Calculated properties

The Be_{Al}-Mg_{Al} associate in aluminum nitride (AlN) was studied in HSE06 (remark: another spin is within 0.1 eV), where its μ_spin(q = +1) equals 3 Bohr magnetons.